ωB97M-V/SMD//B3LYP-D4 with no outer waters gives [Bi(C₃H₄N₂)(H₂O)₇]³⁺ dissolved in water (dodecahedral, singlet, ligand bound by 1 ring N, protonated at ring N; ligand, in any protonation state: pyrazole) a HOMO energy of -10.081 eV, a LUMO energy (may be a diffuse state) of 0.332 eV, a continuum solvation energy of -1733.5 kJ/mol and a dipole moment (about the center of mass) of 8.19 D. ωB97M-V/SMD//B3LYP-D4 with no outer waters predicts that [Ru(C₅H₁₀NO₂S)(H₂O)₃]²⁺(aq) (octahedral, doublet, ligand bound by 1 amine N, 1 carboxyl O and 1 thioether S; ligand, in any protonation state: L-methioninate) has a HOMO energy of -10.028 eV, a LUMO energy (may be a diffuse state) of -1.647 eV, a continuum solvation energy of -921.8 kJ/mol and a dipole moment (about the center of mass) of 17.08 D. ωB97M-V/SMD//B3LYP-D4 with no outer waters gives [Cu(C₂H₃N₃)(H₂O)₅]²⁺(aq) (octahedral, doublet, ligand bound by 1 ring N, protonated at ring N; ligand, in any protonation state: 1,2,4-triazole) a HOMO energy of -10.757 eV, a LUMO energy (may be a diffuse state) of -0.925 eV, a continuum solvation energy of -812.5 kJ/mol and a dipole moment (about the center of mass) of 4.52 D. ωB97M-V/SMD//B3LYP-D4 with no outer waters predicts that aqueous C4H6O6 (singlet, protonated at alcohol O ×2 and carboxyl O ×2; ligand, in any protonation state: L-tartrate) has a HOMO energy of -10.452 eV, a LUMO energy (may be a diffuse state) of 0.773 eV, a continuum solvation energy of -78.4 kJ/mol and a dipole moment of 5.71 D. ωB97M-V/SMD//B3LYP-D4 with no outer waters predicts that the [VF₅(H₂O)]²⁻ anion in water (octahedrally coordinated, triplet spin state) has a HOMO energy of -8.082 eV, a LUMO energy (may be a diffuse state) of 0.923 eV, a continuum solvation energy of -956.8 kJ/mol and a dipole moment (about the center of mass) of 9.71 D. ωB97M-V/SMD//B3LYP-D4 with no outer waters predicts that aqueous [CrO3(O2)]²⁻ (tetrahedral, singlet, ligand bound by 1 O; ligand, in any protonation state: peroxide) has a HOMO energy of -8.229 eV, a LUMO energy (may be a diffuse state) of -0.068 eV, a continuum solvation energy of -925.2 kJ/mol and a dipole moment (about the center of mass) of 4.93 D. ωB97M-V/SMD//B3LYP-D4 with no outer waters gives the [CrCl₄(OH)(H₂O)]²⁻ anion in water (octahedrally coordinated, quartet spin state) a HOMO energy of -9.098 eV, a LUMO energy (may be a diffuse state) of 0.311 eV, a continuum solvation energy of -758.5 kJ/mol and a dipole moment (about the center of mass) of 6.64 D. ωB97M-V/SMD//B3LYP-D4 with no outer waters gives aqueous C4H15N3²⁺ (singlet, protonated at amine N ×2; ligand, in any protonation state: diethylenetriamine) a HOMO energy of -9.457 eV, a LUMO energy (may be a diffuse state) of 1.012 eV, a continuum solvation energy of -878.9 kJ/mol and a dipole moment (about the center of mass) of 8.79 D.